gaseous SeMe(NHtBu), name: (tert-butylamido)(methyl)selenium by G0W0@ωB97X-D3(BJ)//ωB97X-D3(BJ) → E_B of occupied level 13 (numbered from the HOMO, degenerate levels grouped) 19.9 eV
gaseous CoCp(PH3), name: (cyclopentadienyl)(phosphine)cobalt by G0W0@ωB97X-D3(BJ)//ωB97X-D3(BJ) (remark: not checked against measurements) → E_B of occupied level 13 (numbered from the HOMO, degenerate levels grouped) 11.5 eV, E_B of occupied level 14 (numbered from the HOMO, degenerate levels grouped) 11.7 eV, E_B of occupied level 15 (numbered from the HOMO, degenerate levels grouped) 12.5 eV, E_B of occupied level 16 (numbered from the HOMO, degenerate levels grouped) 13.1 eV, E_B of occupied level 17 (numbered from the HOMO, degenerate levels grouped) 13.2 eV, E_B of occupied level 18 (numbered from the HOMO, degenerate levels grouped) 13.3 eV
gaseous RuI2(CO)4, name: tetracarbonyldiiodoruthenium by G0W0@ωB97X-D3(BJ)//ωB97X-D3(BJ) (remark: not checked against measurements) → E_B of occupied level 13 (numbered from the HOMO, degenerate levels grouped) 20.1 eV, E_B of occupied level 14 (numbered from the HOMO, degenerate levels grouped) 20.1 eV, E_B of occupied level 15 (numbered from the HOMO, degenerate levels grouped) 20.1 eV, E_B of occupied level 16 (numbered from the HOMO, degenerate levels grouped) 20.7 eV, E_B of occupied level 17 (numbered from the HOMO, degenerate levels grouped) 36.2 eV
gaseous WF4(OH), name: tetrafluoro(hydroxo)tungsten by G0W0@ωB97X-D3(BJ)//ωB97X-D3(BJ) (remark: not checked against measurements) → E_B of occupied level 13 (numbered from the HOMO, degenerate levels grouped) 17.7 eV, E_B of occupied level 14 (numbered from the HOMO, degenerate levels grouped) 18.5 eV, E_B of occupied level 15 (numbered from the HOMO, degenerate levels grouped) 18.8 eV, E_B of occupied level 16 (numbered from the HOMO, degenerate levels grouped) 32.4 eV, E_B of occupied level 17 (numbered from the HOMO, degenerate levels grouped) 36.1 eV, E_B of occupied level 18 (numbered from the HOMO, degenerate levels grouped) 37.0 eV